Calculated properties

We ran r2SCAN+rVV10 on the reaction Si-H* + InCp → Si-In* + CpH (ligand exchange on a hydrogen-ended surface) on Si(100)-(2×1), with one H on each dimer atom (1.18 nm² cell) and found that its saddle-point distance R(H···C) of the bond formed in the reaction is 1.43 Å, its saddle-point distance R(In···Si) of the bond formed in the reaction is 3.00 Å, its TS bond length of the scissile Si-H bond is 1.79 Å, its In-C distance at the transition state (a bond that the reaction breaks, shortest of 5) is 2.76 Å, its In-C distance at the transition state (a bond that the reaction breaks, longest of 5) is 3.64 Å and its TS imaginary frequency (lower bound) is 932 cm⁻¹.

When the reaction C5H5* + H* → CpH (ligand's removal by adsorbed hydrogen; following CpH → C5H5* + H*) on bare Ta(110) (1.23 nm² cell) is calculated with r2SCAN+rVV10, the TS distance between the H and C atoms that become bonded is 1.46 Å, the TS bond length r(H–Ta), shortest of 3 bonds broken in the reaction is 3.99 Å, the TS bond length r(H–Ta), longest of 3 bonds broken in the reaction is 6.85 Å, the TS bond length r(C–Ta), shortest of 9 bonds broken in the reaction is 2.23 Å, the TS bond length r(C–Ta), longest of 9 bonds broken in the reaction is 2.43 Å and the lower bound on the TS imaginary frequency is 982 cm⁻¹.